We ran TPSSh on rocksalt calcia (+1.6% [110] uniaxial strain, lateral dimensions fixed) and found that its theoretical band gap is 4.7 eV. Experiment gives unstrained CaO (NaCl type, Fm-3m) a band gap of 7.0 eV (approximate value).

When BaAg2SiTe2SSe (Cm) is calculated with HSE06, the theoretical band gap is 1.5 eV.

When Ga2O3 (gallia) (R3m) (-1.5% (0001) biaxial strain) is calculated with HSE06, the theoretical band gap is 4.0 eV. In experiments on unstrained Ga2O3 (C2/m), the band gap is 4.9 eV (direct).

When Rb2LiIrBr6 (P-3m1) is calculated with evGW0@r2SCAN, the theoretical band gap is 4.1 eV.

When ScCu2GaO4 (P-3m1) (+0.75% (0001) biaxial strain) is calculated with RS-DDH, the theoretical band gap is 2.5 eV.

We ran HSE12s on Cs2TeO4 (caesium tellurate) (I-42m) and found that its theoretical band gap is 5.2 eV.

When InAl2P3 (P3m1) (at 2 GPa) is calculated with HSE03, the theoretical band gap is 1.7 eV.

We ran r2SCAN on AgNb3O8 (C2/c) and found that its theoretical band gap is 1.9 eV.

We ran r2SCAN0 on h-BN (P63/mmc) (at 2 GPa) and found that its theoretical band gap is 6.6 eV. Experiment gives BN (hexagonal, P63/mmc) at ambient pressure a band gap of 6.4 eV (approximate).

We ran HSE06 on Pt4Ni (C2/m) (remark: doubtful: the cell isn't fully relaxed) and found that its theoretical band gap is 0.0 eV.

When Cs2CaI4 (I4/mmm) (+1.6% biaxial strain parallel to (001), zero out-of-plane strain) is calculated with DD-r2SCANH, the theoretical band gap is 6.2 eV.

When Ag2PbS3 (Cmc21) (cell parameters taken from Ag2GeS3) is calculated with HSE06, the theoretical band gap is 0.0 eV.

When kappa-carbide Co3AlC is calculated with HSE06, the theoretical band gap is 0.0 eV.

We ran rMS-RPBEl on CaMgAgY (F-43m) (+1.2% strain applied along the [110] axis) and found that its theoretical band gap is 0.0 eV.

When KSnFI2 (P21/m) (-1.5% (001) biaxial strain) is calculated with HSE06+D3(BJ), the theoretical band gap is 3.4 eV.

We ran r2SCAN on Sr5SeS3Te (Cm) and found that its theoretical band gap is 2.6 eV.